{"formula": "SnO2", "sg": "P42/nmc, #137", "case": "(100) face, 7.2 Å thick film", "xc": "PBE", "ionization energy [eV]": 6.7, "observed": "SnO2 (P42/mnm): ionisation energy = 8.6 eV"}
{"formula": "Bi2Sb2S3Te2Se", "sg": "Cm, #8", "case": "two-dimensional crystal, 2-layer stack", "xc": "HSE06@PBE", "remark": "doubtful", "ionization energy [eV]": 5.0}
{"formula": "layered hexagonal AlN", "case": "(11-20) face, 8.3 Å thick film", "xc": "r2SCAN+D3(BJ)", "surface energy [J/m2]": 2.5}
{"formula": "Ga4As3P", "sg": "P-43m, #215", "xc": "WC", "formation energy [eV/atom]": -0.3}
{"formula": "VMoN2", "sg": "P63/mmc, #194", "case": "(11-20) face, 6.9 Å thick film", "xc": "LDA", "surface energy [J/m2]": 3.1}
{"formula": "CdPtF6", "sg": "R-3, #148", "case": "tin replacing platinum, 1/4 substitution", "xc": "r2SCAN", "remark": "doubtful: it includes the strain energy of another functional's geometry", "substitution energy [eV]": -6.0}
{"formula": "Hf3ZrS5Se3", "sg": "Pm, #6", "case": "neutral vacancy on the sulfur sublattice (site 4 of 5), 36-atom supercell, referenced to the pure elements", "xc": "PBE+D3(BJ)", "formation energy [eV]": 3.7}
{"formula": "fcc La", "case": "(001) face, 20.6 Å thick film", "xc": "PBEsol", "density of states within about 0.2 eV of the Fermi level [states/eV per atom]": 1.618}
{"formula": "Ru2Cu3Al5", "sg": "C2/m, #12", "xc": "r2SCAN", "density of states within about 0.2 eV of the Fermi level [states/eV per atom]": 0.364}
{"formula": "PtNiAl2", "sg": "Pmmm, #47", "case": "(110) face, 4.2 Å thick film", "xc": "r2SCAN", "remark": "doubtful: it includes the strain energy of another functional's geometry", "surface energy [J/m2]": 1.5}
{"formula": "TiAl2", "sg": "Cmmm", "case": "(100) surface, 5.9 Å film", "xc": "r2SCAN+D3(BJ)-ATM", "density of states within about 0.2 eV of the Fermi level [states/eV per atom]": 0.575}
{"formula": "2H-WSSe", "case": "two-dimensional crystal, 3-layer stack", "xc": "rev-vdW-DF2", "remark": "doubtful", "electron affinity [eV]": 3.4}